First-principles data

Formula  Space group  Theory  Volume per atom [Å^3/atom]
orthorhombic CsIrTaO6  Imma  DFT-r2SCAN  15.4
cubic HfTiAl4  F-43m  DFT-r2SCAN  16.5